a free-standing (101) film of 6 cation layers cut from anatase (I41/amd) TiO2, 2×1 cell, bare, doped with 1 Ce for Ti per 39 Å² cell, dopants in the second cation layer by LDA on r2SCAN+rVV10 geometries (remark: not checked against measurements) → solution energy (taking up fluorite CeO2 and giving off rutile TiO2) 1.847 eV per Ce, dopant-induced shift in the vacuum-level step ΔE_vac (dopant side minus far side) 0.00 eV